Relaxed structures from a DFT study of these cases:
- N on O's site with added H near the interface of amorphous Al2O3 on β-Ga2O3(-201)
- N on O's site near the interface of amorphous Al2O3 on β-Ga2O3(-201)

They can include metastable forms and reference structures, such as a clean host or a free molecule. Learned potentials proposed many of the starting structures, and made any amorphous part.

A periodic cell (Al48Ga60NO161, charge +1), relaxed in HSE06:
270
Lattice="10.5862 0 0 0.3246 10.5813 0 0 0 25.3893" pbc="T T T"
Al 0.47 9.921 0.035
Ga 5.966 8.684 0.117
Ga 3.669 6.659 0.222
Ga 7.835 0.145 0.436
Ga 9.873 2.251 0.366
Ga 1.683 4.237 0.437
O 3.369 4.856 0.817
O 5.441 6.946 0.774
O 7.602 9.077 1.028
O 0.986 2.669 1.076
O 0.397 5.516 1.074
O 4.76 9.957 1.104
O 9.592 0.467 1.182
O 3.88 1.911 1.236
O 6.201 4.013 1.154
O 8.389 6.135 1.171
O 6.646 1.436 1.258
O 2.607 7.692 1.294
O 10.486 8.493 1.323
O 1.843 10.425 1.322
O 8.817 3.386 1.427
Ga 6.446 5.893 2.015
Ga 4.332 3.766 2.083
Ga 2.07 1.606 2.234
Ga 8.684 8.029 2.19
Ga 3.211 9.279 2.163
Ga 1.035 7.192 2.253
Ga 5.06 0.8 2.416
Ga 7.262 2.907 2.477
Ga 9.372 4.951 2.486
Ga 10.837 10.113 2.634
O 4.928 5.32 3.116
O 7.107 7.37 3.148
O 2.753 3.219 3.159
O 3.308 0.395 3.3
O 5.498 2.532 3.335
O 9.886 6.72 3.269
O 7.656 4.643 3.364
O 2.067 6.038 3.44
O 4.28 8.195 3.423
O 1.476 8.838 3.418
O 0.613 1.087 3.486
O 9.244 9.46 3.453
O 6.445 10.264 3.514
O 8.312 1.775 3.608
O 10.514 3.937 3.582
Ga 3.778 6.504 3.958
Ga 5.979 8.544 4.014
Ga 1.652 4.364 4.072
Ga 7.782 0.111 4.158
Ga 9.996 2.273 4.152
Ga 9.751 6.887 5.138
Ga 3.187 0.531 5.155
Ga 5.371 2.659 5.192
Ga 7.552 4.775 5.211
Ga 1.375 8.963 5.255
O 4.884 0.974 5.722
O 9.253 5.216 5.738
O 7.062 3.094 5.763
O 0.839 7.293 5.756
O 3.058 9.446 5.757
O 1.492 4.5 5.941
O 3.664 6.616 5.87
O 5.86 8.714 5.901
O 7.676 0.266 6.003
O 2.062 1.722 5.982
O 9.86 2.399 6.005
O 4.226 3.849 5.96
O 6.408 5.965 5.964
O 8.609 8.055 5.97
O 10.786 10.172 5.999
Ga 4.846 5.396 6.949
Ga 4.092 8.361 6.941
Ga 0.491 1.151 6.981
Ga 8.093 2.042 7.021
Ga 2.672 3.27 6.975
Ga 10.276 4.157 6.993
Ga 1.893 6.245 6.962
Ga 7.045 7.495 6.962
Ga 9.221 9.6 6.985
Ga 6.247 10.495 6.97
O 9.295 0.794 8.018
O 6.535 1.459 8.019
O 0.904 2.923 7.995
O 8.717 3.583 8.035
O 3.099 5.048 7.999
O 0.334 5.678 8.011
O 5.266 7.138 7.986
O 2.51 7.802 7.957
O 7.449 9.241 7.995
O 4.707 9.908 7.973
O 1.521 0.084 8.217
O 3.712 2.219 8.226
O 5.883 4.344 8.237
O 8.068 6.436 8.242
O 10.242 8.554 8.253
Ga 3.223 0.524 8.73
Ga 5.396 2.669 8.79
Ga 7.567 4.774 8.831
Ga 9.764 6.867 8.792
Ga 1.365 8.982 8.765
Ga 0.767 3.074 9.843
Ga 7.342 9.363 9.843
Ga 9.185 0.932 9.865
Ga 2.986 5.178 9.866
Ga 5.167 7.244 9.851
O 0.291 1.388 10.403
O 2.467 3.502 10.403
O 6.85 7.697 10.432
O 4.669 5.594 10.476
O 8.987 9.863 10.485
O 3.108 0.638 10.587
O 3.998 8.438 10.622
O 1.227 9.121 10.633
O 6.21 10.568 10.646
O 8.048 2.092 10.735
O 5.312 2.789 10.673
O 10.2 4.248 10.661
O 7.461 4.895 10.71
O 1.819 6.364 10.673
O 9.654 7.023 10.668
Ga 1.326 0.297 11.604
Ga 6.45 1.545 11.633
Ga 3.518 2.433 11.613
Ga 4.62 9.991 11.581
Ga 8.645 3.683 11.721
Ga 0.246 5.79 11.665
Ga 7.877 6.662 11.716
Ga 2.435 7.9 11.656
Ga 10.071 8.765 11.672
Ga 5.72 4.542 11.8
O 4.641 1.167 12.646
O 1.989 1.814 12.595
O 2.831 9.628 12.648
O 10.628 10.351 12.626
O 4.108 3.967 12.658
O 6.316 6.117 12.728
O 8.498 8.234 12.672
O 9.132 5.477 12.771
O 0.659 7.606 12.802
O 5.657 8.937 12.837
O 9.736 2.621 12.867
O 6.985 3.376 12.883
O 1.291 4.733 12.861
O 3.432 6.887 12.967
N 7.249 0.68 13.242
Ga 0.864 3.028 13.313
Ga 9.186 0.966 13.402
Ga 2.97 5.178 13.444
Ga 5.13 7.306 13.457
Ga 7.328 9.354 13.46
Al 4.65 1.094 14.399
O 6.567 1.28 14.428
Al 2.769 9.722 14.412
Al 9.221 5.534 14.569
Al 0.55 7.72 14.612
Al 7.085 3.294 14.758
O 4.44 10.081 14.89
O 1.357 0.288 15.146
O 8.78 3.906 15.092
O 0.237 6.048 15.117
O 9.202 1.117 15.24
O 0.96 2.937 15.153
O 5.731 4.449 15.209
O 2.142 8.273 15.19
O 3.712 2.273 15.345
O 2.951 5.072 15.255
O 8.024 6.64 15.302
O 5.348 7.35 15.312
O 7.308 9.402 15.322
O 9.963 8.811 15.469
Al 6.424 6.019 15.854
Al 2.02 1.713 15.953
Al 9.968 2.822 16.05
Al 4.11 3.914 16.099
Al 7.221 0.624 16.154
Al 5.549 9.01 16.183
Al 10.471 10.44 16.247
O 7.24 2.454 16.446
Al 1.444 5.236 16.439
Al 8.434 8.162 16.365
O 5.571 0.176 16.91
Al 2.31 8.387 17
O 10.613 4.206 17.131
O 0.113 1.487 17.151
O 3.947 9.074 17.264
O 8.702 10.489 17.32
O 2.677 4.219 17.407
O 6.862 5.299 17.384
O 1.501 6.842 17.36
O 6.766 8.125 17.371
O 2.638 1.094 17.541
O 1.043 9.578 17.455
O 5.042 3.549 17.693
O 9.296 7.158 17.688
Al 4.099 0.158 17.892
Al 6.86 3.422 17.927
Al 1.097 0.54 18.299
Al 8.203 5.891 18.336
Al 3.775 4.139 18.747
O 8.49 4.138 18.74
Al 0.31 7.38 18.715
Al 10.255 4.066 18.847
Al 7.792 0.488 18.947
O 6.675 1.913 19.048
Al 6.645 8.216 19.145
O 10.663 5.708 19.546
O 4.426 0.436 19.627
O 2.106 7.911 19.617
O 4.147 5.567 19.687
O 7.509 6.737 19.722
O 4.935 8.322 19.718
O 0.478 2.855 19.835
O 7.552 9.58 19.758
O 10.306 8.573 19.916
O 1.17 0.19 19.952
O 9.137 0.667 19.979
O 3.483 2.923 19.991
Al 3.601 7.184 20.148
Al 5.259 2.078 20.236
Al 1.941 3.046 20.824
Al 1.247 9.11 20.827
Al 4.445 9.715 20.783
Al 10.539 1.255 20.948
O 5.824 3.711 20.938
Al 9.085 9.561 20.924
Al 5.027 5.288 21.341
Al 0.312 5.776 21.305
Al 7.991 6.463 21.415
O 1.663 4.633 21.66
O 2.936 9.42 21.742
O 9.229 5.19 21.826
O 4.091 6.851 21.82
O 5.457 1.458 21.926
O 8.662 7.994 21.936
O 10.629 10.202 21.939
O 1.561 1.812 21.963
O 0.902 7.275 21.989
O 6.403 6.23 22.073
O 5.556 9.311 22.079
O 9.502 2.184 22.262
O 8.164 10.5 22.355
Al 5.612 3.11 22.745
O 4.283 4.371 22.736
Al 6.173 0.053 22.755
Al 5.485 7.639 22.831
Al 8.887 3.706 22.921
Al 9.273 0.625 23.246
Al 2.65 4.747 23.164
O 7.185 3.675 23.485
Al 3.104 9.401 23.544
Al 1.731 1.712 23.691
Al 0.978 7.353 23.721
Al 8.628 8.285 23.686
O 6.919 7.958 23.988
O 3.049 0.522 24.093
O 2.052 3.403 24.147
O 2.202 6.122 24.207
O 9.867 7.029 24.241
O 4.269 8.16 24.183
O 1.53 8.934 24.253
O 0.238 1.012 24.37
O 5.265 2.39 24.385
O 9.739 4.143 24.421
O 9.426 9.711 24.42
O 6.186 10.486 24.5
O 8.261 1.661 24.688
Al 4.481 0.955 25.148
Al 6.802 2.858 25.147
Al 9.582 5.654 25.308

A periodic cell (Al48Ga60NO161, net moment 1 μB), relaxed in HSE06:
270
Lattice="10.5862 0 0 0.3246 10.5813 0 0 0 25.3893" pbc="T T T"
Al 0.461 9.937 0.025
Ga 5.968 8.687 0.112
Ga 3.671 6.662 0.215
Ga 9.872 2.257 0.349
Ga 7.832 0.148 0.42
Ga 1.683 4.239 0.435
O 3.37 4.858 0.815
O 5.443 6.946 0.77
O 7.604 9.08 1.022
O 0.983 2.672 1.074
O 0.395 5.518 1.067
O 4.76 9.956 1.102
O 9.592 0.47 1.171
O 3.88 1.911 1.237
O 6.203 4.018 1.157
O 8.389 6.135 1.165
O 6.649 1.435 1.26
O 2.609 7.693 1.29
O 10.486 8.495 1.314
O 1.844 10.428 1.317
O 8.813 3.387 1.415
Ga 6.448 5.891 2.011
Ga 4.335 3.765 2.079
Ga 2.071 1.605 2.228
Ga 1.036 7.193 2.248
Ga 8.686 8.031 2.181
Ga 3.212 9.28 2.161
Ga 5.064 0.797 2.414
Ga 7.266 2.904 2.477
Ga 9.374 4.95 2.477
Ga 10.84 10.113 2.624
O 4.93 5.318 3.112
O 7.111 7.369 3.14
O 2.755 3.218 3.152
O 3.311 0.391 3.296
O 5.5 2.529 3.331
O 9.89 6.72 3.26
O 7.662 4.641 3.359
O 2.071 6.033 3.43
O 4.286 8.19 3.416
O 1.48 8.836 3.41
O 9.249 9.458 3.443
O 0.617 1.084 3.476
O 6.452 10.259 3.506
O 8.321 1.769 3.598
O 10.519 3.931 3.568
Ga 3.781 6.5 3.954
Ga 5.984 8.54 4.011
Ga 10.003 2.269 4.148
Ga 1.655 4.361 4.067
Ga 7.788 0.107 4.154
Ga 9.758 6.882 5.134
Ga 3.195 0.522 5.155
Ga 5.379 2.649 5.192
Ga 7.562 4.769 5.209
Ga 1.383 8.956 5.251
O 4.896 0.96 5.708
O 7.075 3.083 5.744
O 9.268 5.207 5.72
O 0.852 7.281 5.739
O 3.07 9.432 5.742
O 1.499 4.487 5.933
O 3.672 6.604 5.862
O 5.869 8.707 5.895
O 7.689 0.258 5.994
O 2.067 1.712 5.972
O 9.875 2.388 5.996
O 4.231 3.839 5.952
O 6.416 5.96 5.956
O 8.617 8.053 5.959
O 10.799 10.163 5.994
Ga 4.854 5.386 6.946
Ga 4.1 8.354 6.939
Ga 0.505 1.137 6.988
Ga 8.106 2.032 7.012
Ga 2.68 3.254 6.976
Ga 10.29 4.147 6.987
Ga 1.901 6.235 6.957
Ga 7.056 7.492 6.961
Ga 9.233 9.592 6.988
Ga 6.256 10.486 6.971
O 2.52 7.79 7.944
O 9.312 0.782 8.007
O 6.54 1.454 7.99
O 0.916 2.908 7.995
O 8.726 3.584 7.998
O 3.105 5.031 7.989
O 0.344 5.672 7.993
O 5.276 7.132 7.977
O 7.46 9.237 7.993
O 4.71 9.9 7.963
O 1.544 0.067 8.219
O 3.723 2.192 8.209
O 5.895 4.325 8.214
O 8.087 6.428 8.218
O 10.261 8.539 8.242
Ga 3.241 0.508 8.763
Ga 5.402 2.652 8.783
Ga 7.578 4.766 8.806
Ga 9.778 6.855 8.795
Ga 1.381 8.966 8.775
Ga 5.175 7.257 9.847
Ga 9.195 0.925 9.861
Ga 0.792 3.046 9.857
Ga 2.985 5.154 9.861
Ga 7.341 9.369 9.853
O 0.307 1.36 10.403
O 2.493 3.472 10.4
O 4.677 5.59 10.43
O 6.865 7.69 10.42
O 9.007 9.847 10.472
O 3.116 0.634 10.621
O 8.039 2.143 10.598
O 5.293 2.777 10.648
O 10.223 4.244 10.63
O 4.008 8.438 10.62
O 1.255 9.089 10.633
O 6.165 10.575 10.584
O 7.479 4.905 10.67
O 1.834 6.34 10.669
O 9.675 6.998 10.66
Ga 1.359 0.282 11.624
Ga 6.469 1.546 11.608
Ga 4.642 9.985 11.628
Ga 3.526 2.415 11.665
Ga 8.671 3.661 11.656
Ga 5.701 4.541 11.714
Ga 0.262 5.768 11.685
Ga 7.892 6.632 11.709
Ga 2.459 7.875 11.664
Ga 10.09 8.737 11.678
O 1.979 1.818 12.628
O 10.726 10.289 12.631
O 4.702 1.174 12.706
O 6.934 3.329 12.729
O 4.125 3.966 12.655
O 6.321 6.078 12.701
O 8.528 8.164 12.667
O 2.878 9.61 12.667
N 7.507 0.468 12.829
O 9.729 2.594 12.831
O 9.126 5.42 12.77
O 0.686 7.541 12.79
O 5.674 8.902 12.835
O 1.302 4.688 12.856
O 3.46 6.847 12.956
Ga 9.249 0.913 13.36
Ga 0.829 3.012 13.394
Ga 7.36 9.331 13.428
Ga 2.968 5.153 13.459
Ga 5.155 7.271 13.471
Al 2.798 9.729 14.436
Al 4.673 1.196 14.506
Al 6.906 3.371 14.524
Al 9.151 5.493 14.592
Al 0.564 7.645 14.605
O 6.334 1.717 14.936
O 4.456 10.143 14.937
O 8.559 3.872 15.065
O 0.197 5.976 15.117
O 1.308 0.243 15.151
O 9.11 0.987 15.199
O 0.753 2.908 15.221
O 5.683 4.505 15.215
O 2.166 8.238 15.163
O 2.889 5.035 15.266
O 8.024 6.667 15.321
O 5.35 7.361 15.316
O 7.273 9.47 15.272
O 3.548 2.297 15.364
O 9.992 8.757 15.412
Al 6.446 6.053 15.913
Al 1.867 1.709 16.01
Al 7.317 0.669 16.121
Al 4.069 3.89 16.107
Al 9.652 2.727 16.207
Al 5.573 9.046 16.17
Al 10.511 10.357 16.181
Al 1.372 5.157 16.449
Al 8.461 8.291 16.432
O 5.645 0.135 17.047
O 7.961 2.268 17.04
Al 2.342 8.316 16.967
O 0.117 1.375 17.13
O 10.495 4.17 17.182
O 8.722 10.213 17.247
O 1.508 6.787 17.347
O 6.755 8.083 17.349
O 3.956 9.047 17.256
O 2.666 4.182 17.433
O 6.927 5.249 17.396
O 2.611 1.033 17.548
O 1.046 9.462 17.456
O 5.099 3.515 17.673
O 9.311 7.191 17.71
Al 4.099 0.138 17.909
Al 6.977 3.402 18.08
Al 1.085 0.43 18.288
Al 8.207 5.943 18.361
Al 3.818 4.115 18.732
Al 0.329 7.414 18.693
Al 7.79 0.525 18.829
Al 10.219 4.102 18.912
O 8.467 4.252 18.968
Al 6.629 8.263 19.119
O 6.63 1.91 19.162
O 10.7 5.741 19.558
O 2.107 7.903 19.626
O 4.372 0.437 19.659
O 4.172 5.559 19.672
O 7.481 6.797 19.725
O 4.924 8.335 19.714
O 7.546 9.623 19.714
O 9.135 0.679 19.902
O 0.457 2.872 19.861
O 10.306 8.581 19.923
O 1.16 0.174 19.956
O 3.483 2.934 20.002
Al 3.609 7.174 20.122
Al 5.218 2.061 20.276
Al 1.933 3.063 20.82
Al 1.232 9.103 20.842
Al 4.413 9.709 20.791
Al 10.521 1.271 20.906
Al 9.061 9.597 20.87
O 5.806 3.712 20.973
Al 5.026 5.293 21.345
Al 0.32 5.812 21.306
Al 7.985 6.488 21.398
O 1.661 4.653 21.668
O 9.235 5.228 21.839
O 4.091 6.858 21.804
O 2.914 9.423 21.762
O 8.648 8.022 21.922
O 10.599 10.234 21.921
O 5.406 1.467 21.971
O 1.562 1.823 21.956
O 0.901 7.31 22.003
O 6.405 6.236 22.077
O 5.537 9.316 22.083
O 9.488 2.202 22.244
O 8.144 10.529 22.333
Al 6.157 0.061 22.749
Al 5.603 3.127 22.761
O 4.284 4.402 22.766
Al 5.481 7.643 22.822
Al 8.883 3.727 22.904
Al 9.262 0.638 23.216
Al 2.643 4.756 23.167
O 7.186 3.689 23.493
Al 3.101 9.407 23.552
Al 1.729 1.718 23.678
Al 0.974 7.367 23.732
Al 8.623 8.298 23.666
O 6.915 7.969 23.983
O 3.047 0.529 24.099
O 2.05 3.407 24.146
O 2.192 6.13 24.213
O 9.86 7.041 24.24
O 4.264 8.157 24.183
O 1.525 8.947 24.261
O 0.233 1.024 24.36
O 5.266 2.41 24.406
O 9.739 4.147 24.414
O 9.416 9.724 24.405
O 6.186 10.494 24.5
O 8.257 1.668 24.683
Al 4.483 0.966 25.144
Al 6.812 2.87 25.147
Al 9.579 5.659 25.298

A periodic cell (Al48Ga60NO161, charge -1), relaxed in HSE06:
270
Lattice="10.5862 0 0 0.3246 10.5813 0 0 0 25.3893" pbc="T T T"
Al 0.459 9.942 0.024
Ga 5.966 8.69 0.111
Ga 3.669 6.664 0.218
Ga 9.87 2.258 0.349
Ga 7.83 0.152 0.418
Ga 1.682 4.241 0.441
O 3.37 4.859 0.816
O 5.444 6.946 0.766
O 7.605 9.082 1.018
O 0.983 2.671 1.072
O 0.396 5.521 1.064
O 4.761 9.959 1.103
O 9.592 0.471 1.168
O 3.88 1.913 1.241
O 6.202 4.022 1.162
O 8.39 6.138 1.164
O 6.648 1.439 1.261
O 2.607 7.697 1.29
O 10.486 8.497 1.311
O 1.844 10.431 1.317
O 8.809 3.39 1.41
Ga 6.446 5.893 2.014
Ga 4.334 3.767 2.086
Ga 2.071 1.606 2.232
Ga 8.687 8.033 2.18
Ga 3.212 9.281 2.167
Ga 1.036 7.196 2.255
Ga 5.063 0.798 2.421
Ga 7.266 2.905 2.484
Ga 9.373 4.952 2.481
Ga 10.841 10.113 2.625
O 2.753 3.221 3.149
O 4.929 5.321 3.112
O 7.11 7.371 3.134
O 3.311 0.39 3.299
O 5.5 2.53 3.336
O 9.891 6.721 3.259
O 7.663 4.641 3.362
O 2.075 6.03 3.424
O 4.289 8.185 3.41
O 1.479 8.837 3.41
O 9.248 9.46 3.435
O 0.616 1.086 3.472
O 6.456 10.254 3.5
O 8.327 1.765 3.591
O 10.523 3.928 3.558
Ga 3.781 6.499 3.966
Ga 5.984 8.538 4.017
Ga 1.655 4.362 4.076
Ga 7.79 0.106 4.159
Ga 10.005 2.269 4.154
Ga 9.759 6.881 5.141
Ga 3.197 0.516 5.167
Ga 5.383 2.644 5.205
Ga 7.566 4.765 5.219
Ga 1.381 8.953 5.259
O 4.904 0.949 5.699
O 7.085 3.073 5.734
O 9.277 5.2 5.708
O 0.862 7.268 5.723
O 3.075 9.419 5.729
O 1.504 4.481 5.935
O 3.675 6.596 5.864
O 8.612 8.054 5.948
O 5.868 8.697 5.891
O 7.69 0.254 5.992
O 2.07 1.71 5.974
O 9.882 2.388 5.995
O 4.232 3.834 5.955
O 6.416 5.953 5.959
O 10.795 10.165 5.983
Ga 4.099 8.346 6.945
Ga 0.505 1.133 7
Ga 8.11 2.029 7.022
Ga 2.687 3.246 6.994
Ga 10.295 4.144 6.993
Ga 4.859 5.376 6.965
Ga 1.901 6.231 6.966
Ga 7.057 7.489 6.971
Ga 9.233 9.59 6.999
Ga 6.258 10.481 6.98
O 2.518 7.787 7.938
O 4.702 9.896 7.946
O 9.317 0.781 8.001
O 6.541 1.452 7.98
O 0.923 2.904 8
O 8.726 3.59 7.981
O 3.107 5.023 7.994
O 0.344 5.67 7.988
O 5.275 7.122 7.981
O 7.457 9.228 7.986
O 1.552 0.053 8.206
O 3.74 2.179 8.213
O 5.904 4.304 8.218
O 8.095 6.416 8.207
O 10.284 8.511 8.2
Ga 3.245 0.499 8.778
Ga 5.416 2.634 8.821
Ga 7.583 4.76 8.82
Ga 9.779 6.851 8.807
Ga 1.381 8.961 8.787
Ga 9.186 0.919 9.875
Ga 0.795 3.037 9.873
Ga 2.991 5.141 9.877
Ga 5.176 7.248 9.862
Ga 7.339 9.369 9.867
O 0.307 1.347 10.392
O 2.504 3.454 10.399
O 4.687 5.571 10.428
O 6.87 7.682 10.41
O 9.05 9.794 10.37
O 8.035 2.177 10.542
O 6.12 10.57 10.521
O 3.098 0.623 10.623
O 10.226 4.244 10.628
O 3.997 8.428 10.613
O 1.254 9.08 10.634
O 5.313 2.749 10.678
O 7.487 4.914 10.672
O 1.836 6.329 10.668
O 9.678 6.99 10.661
Ga 1.342 0.277 11.641
Ga 6.519 1.479 11.619
Ga 4.637 9.986 11.63
Ga 3.533 2.398 11.685
Ga 8.664 3.656 11.661
Ga 5.71 4.526 11.732
Ga 0.257 5.767 11.692
Ga 7.892 6.636 11.725
Ga 2.451 7.871 11.668
Ga 10.061 8.757 11.695
O 1.963 1.817 12.625
O 10.72 10.293 12.637
O 4.654 1.157 12.719
O 6.946 3.376 12.743
O 4.121 3.963 12.66
O 6.314 6.085 12.695
O 8.519 8.156 12.671
O 2.873 9.599 12.671
N 7.477 0.49 12.825
O 9.719 2.592 12.825
O 9.132 5.415 12.782
O 0.686 7.532 12.786
O 5.665 8.904 12.823
O 1.299 4.679 12.859
O 3.46 6.841 12.955
Ga 9.155 0.907 13.32
Ga 0.81 3.001 13.395
Ga 7.361 9.414 13.375
Ga 2.965 5.149 13.46
Ga 5.159 7.28 13.467
Al 2.809 9.724 14.437
Al 4.682 1.199 14.511
Al 6.895 3.371 14.527
Al 9.149 5.476 14.602
Al 0.567 7.635 14.595
O 4.463 10.143 14.956
O 6.279 1.782 15.055
O 8.549 3.857 15.099
O 0.198 5.968 15.122
O 1.319 0.228 15.163
O 9.123 1 15.205
O 0.753 2.902 15.225
O 5.672 4.523 15.213
O 2.172 8.227 15.155
O 2.885 5.032 15.269
O 8.027 6.653 15.328
O 5.344 7.361 15.315
O 7.273 9.454 15.267
O 3.535 2.296 15.365
O 10.004 8.747 15.4
Al 6.441 6.059 15.913
Al 1.871 1.702 16.01
Al 7.336 0.647 16.076
Al 4.074 3.885 16.099
Al 9.655 2.696 16.206
Al 5.589 9.042 16.16
Al 10.514 10.351 16.162
Al 1.37 5.147 16.445
Al 8.461 8.296 16.405
Al 2.35 8.303 16.952
O 5.666 0.099 17.083
O 0.136 1.362 17.133
O 7.995 2.215 17.117
O 10.496 4.162 17.185
O 8.741 10.188 17.223
O 6.758 8.055 17.343
O 3.957 9.03 17.262
O 2.663 4.179 17.437
O 6.924 5.239 17.394
O 1.516 6.779 17.351
O 2.623 1.017 17.549
O 1.048 9.437 17.461
O 5.098 3.517 17.675
O 9.314 7.194 17.703
Al 4.108 0.12 17.91
Al 6.978 3.401 18.083
Al 1.098 0.407 18.277
Al 8.197 5.957 18.348
Al 3.819 4.12 18.728
Al 0.326 7.43 18.674
Al 7.797 0.569 18.772
Al 10.214 4.116 18.908
O 8.465 4.272 18.977
Al 6.637 8.285 19.102
O 6.617 1.93 19.181
O 10.706 5.753 19.555
O 2.111 7.912 19.64
O 4.363 0.444 19.667
O 4.174 5.564 19.674
O 7.479 6.814 19.718
O 4.933 8.345 19.717
O 7.55 9.651 19.686
O 9.128 0.698 19.885
O 0.448 2.889 19.871
O 10.305 8.59 19.918
O 1.157 0.183 19.953
O 3.481 2.948 20.009
Al 3.616 7.182 20.114
Al 5.209 2.068 20.28
Al 1.928 3.075 20.819
Al 1.229 9.113 20.837
Al 9.052 9.622 20.84
Al 4.41 9.715 20.792
Al 10.513 1.284 20.889
O 5.801 3.722 20.989
Al 5.025 5.302 21.348
Al 0.32 5.825 21.299
Al 7.984 6.502 21.385
O 1.659 4.664 21.673
O 9.233 5.242 21.838
O 4.092 6.87 21.803
O 2.911 9.436 21.768
O 8.642 8.038 21.912
O 10.592 10.251 21.911
O 5.394 1.479 21.981
O 1.563 1.833 21.956
O 0.896 7.32 22.007
O 6.407 6.246 22.075
O 5.534 9.327 22.087
O 9.484 2.214 22.242
O 8.138 10.543 22.328
Al 6.154 0.073 22.748
Al 5.599 3.139 22.767
O 4.284 4.42 22.78
Al 5.482 7.652 22.818
Al 8.881 3.741 22.9
Al 9.261 0.646 23.206
Al 2.64 4.765 23.17
O 7.186 3.699 23.499
Al 3.102 9.415 23.553
Al 1.728 1.725 23.676
Al 0.971 7.375 23.733
Al 8.622 8.308 23.655
O 6.915 7.977 23.981
O 3.047 0.537 24.104
O 2.048 3.415 24.149
O 2.191 6.14 24.215
O 9.857 7.051 24.24
O 4.265 8.166 24.184
O 1.525 8.954 24.262
O 0.233 1.03 24.357
O 5.266 2.419 24.413
O 9.738 4.158 24.41
O 9.416 9.732 24.398
O 6.188 10.502 24.501
O 8.256 1.673 24.683
Al 4.485 0.972 25.149
Al 6.815 2.877 25.152
Al 9.58 5.667 25.297
